DFT results

Ru(cymene)(chd) adsorbed on Ru(10-15) precovered with 5.9 O per nm² (1.69 nm² cell, chd: 1,3-cyclohexadiene, cymene: p-cymene) was studied in rev-vdW-DF2 (remark: this method missed its lab check on clean surfaces; the layer rearranges into a higher form than its reference, and a lower one may exist; an adsorbate's ring lies on the surface, and has nearly left its metal; an adsorbed state may be short-lived; it may split as it lands; the search may have missed a lower arrangement of the layer), where its surface binding energy of the adsorbate, E_b (negative if bound) equals -3.21 eV and its adsorption energy relative to that on the clean surface (positive = destabilized) equals 2.45 eV.